Calculated properties

Calculations on the (001) surface of rutile GeO2 (space group P42/mnm) (7.2 Å film) with rSCAN (remark: doubtful: it includes the strain energy of another functional's geometry) yield a surface energy of 2.49 J m-2.
With DFT-PBE, we obtain for the (11-20) surface of PtCu (space group P-6m2) (8.2 Å film) a surface energy of 1.83 J m-2.
Calculations on a (010)-oriented surface of orthorhombic GeSc2SeTe3 (space group Imm2) (11.6 Å film) with DFT-PBEsol yield a surface energy of 0.32 J m-2.
Calculations on a (010)-oriented surface of orthorhombic Fe2O5Sr3 (space group Immm) (3.8 Å film) with DFT-PBEsol yield a surface energy of 0.98 J m-2.
Calculations on a (10-10)-oriented surface of rhombohedral Li6NaSc (space group R-3m) (5.8 Å film) with RPBE (remark: doubtful: it includes the strain energy of another functional's geometry) yield a surface energy of 0.43 J m-2.
Calculations on the (110) surface of TiFe (space group Pm-3m) (16.5 Å film) with DFT (LDA) (remark: doubtful: it includes the strain energy of another functional's geometry) yield a surface energy of 2.97 J m-2.
With DFT-PBE, we obtain for the (10-11) surface of AuAg2 (space group P-3m1) (7.2 Å film) a surface energy of 0.73 J m-2.
With DFT-PBEsol, we obtain for a (11-20)-oriented surface of rhombohedral HgS2Zn (space group R3m) (7.9 Å film) a surface energy of 0.30 J m-2.